First-principles data

r2SCAN run on tetragonal zirconium zinc antimonide ZrZnSb2 [P4/mmm, no. 123] finished: average Zr Bader charge = 1.35 e, average Zn Bader charge = 0.07 e, average Sb Bader charge = -0.71 e
r2SCAN run on tetragonal Sc-Hf-Zn compound Sc3HfZn4 [P4/mmm, no. 123] finished: average Sc Bader charge = 1.45 e, average Hf Bader charge = 1.08 e, average Zn Bader charge = -1.35 e